Calculated properties

TaVRu2 in P4/mmm was studied in rSCAN, where its DOS within ~0.2 eV of EF equals 0.877 states/eV per atom and its mean Fermi velocity ⟨vF⟩ equals 3.672 10⁵ m/s.
a (11-20)-oriented hexagonal titanium monoaluminide surface in P-6m2 (film 5.8 angstroms in thickness) was studied in r²SCAN, where its DOS within ~0.2 eV of EF equals 0.522 states/eV per atom.
Within PBE+U, a sheet of CuSnO2 in P4mm (1 layer) (remark: doubtful) is found to have a DOS within ~0.2 eV of EF of 0.240 states/eV per atom.
The (001) surface of Nb5Te4 in I4/m (5.4 Å film) was studied in GGA-PBE, where its DOS within ~0.2 eV of EF equals 0.746 states/eV per atom.
Within GGA-PBE, a (001)-oriented cubic ZnPt surface in P2_13 (film 4.9 angstroms in thickness) is found to have a DOS within ~0.2 eV of EF of 0.419 states/eV per atom.
Within DFT-LDA, the (010) surface of ZrTiSi2 in Pmc21 (15.4 Å film) is found to have a DOS within ~0.2 eV of EF of 0.625 states/eV per atom.
Within PW91, the (010) surface of Ru2PAs in Pmn21 (11.2 Å film) is found to have a DOS within ~0.2 eV of EF of 0.812 states/eV per atom.
Within GGA-PBEsol, a (11-20)-oriented Bh CoPt surface (film 8.0 angstroms in thickness) is found to have a DOS within ~0.2 eV of EF of 1.360 states/eV per atom, a spin polarization near EF of -74.54 % and a largest atomic spin magnetic moment of 2.011 μ_B.
a (001)-oriented fcc copper surface (film 3.6 angstroms in thickness) was studied in GGA-PBEsol, where its DOS within ~0.2 eV of EF equals 0.340 states/eV per atom.
Within GGA-PBE, a (100)-oriented monoclinic RuCoSi2 surface in P2_1 (film 9.2 angstroms in thickness) is found to have a DOS within ~0.2 eV of EF of 0.500 states/eV per atom and a largest atomic spin magnetic moment of 0.001 μ_B.
Within GGA-PBE, a (001)-oriented rock-salt hafnium(IV) carbide surface in Fm-3m (film 7.0 angstroms in thickness) is found to have a DOS within ~0.2 eV of EF of 0.170 states/eV per atom.
L21 MgNi2Sn was studied in revPBE, where its DOS within ~0.2 eV of EF equals 0.519 states/eV per atom and its mean Fermi velocity ⟨vF⟩ equals 6.331 10⁵ m/s.